{"formula": "tetragonal Li2CdI4", "sg": "P-42m", "case": "(001) plane strained biaxially by +2.4%, remaining dimensions unchanged", "xc": "B1WC", "computed smallest direct gap [eV]": 3.623}
{"formula": "rhombohedral RbAgF2", "sg": "R-3m", "xc": "DFT-LDA", "remark": "without LO-TO splitting", "highest zone-center phonon [cm-1]": 512}
{"formula": "tetragonal Sc2Au2CuAg", "sg": "I4/mmm", "xc": "BEEF-vdW", "formation energy [eV/atom]": -0.51}
{"formula": "FeGa3", "sg": "P42/mnm", "xc": "rev-vdW-DF2", "computed band gap [eV]": 0.45}
{"formula": "SrPt5", "sg": "P6/mmm", "xc": "r²SCAN-L", "formation energy [eV/atom]": -0.57}
{"formula": "rhombohedral Ge3C", "sg": "R3m", "xc": "rMS-RPBEl", "density of states within about 0.2 eV of the Fermi level [states/eV per atom]": 0.119}
{"formula": "orthorhombic AlB3P2Sb2", "sg": "Cmm2", "xc": "hybrid DFT (HSE06)", "shear modulus (Hill average) [GPa]": 81.10, "Young's modulus (Hill average) [GPa]": 194.8, "Poisson's ratio (Hill average)": 0.201, "Vickers hardness (empirical estimate) [GPa]": 12.25, "longitudinal speed of sound in a polycrystal [km/s]": 6.943, "transverse speed of sound in a polycrystal [km/s]": 4.248}
{"formula": "orthorhombic Mg2ZnCdPt2O8", "sg": "Imm2", "case": "under uniaxial strain of -0.5% in the [010] direction", "xc": "MACE-MPA-0+D3(BJ) (machine-learned potential)", "volume [Å³/atom]": 11.7}